DFT results

Compound  Space group  Theory  Formation energy per atom [eV/atom]
MoRh2Ga  I4/mmm  PBEsol  -0.3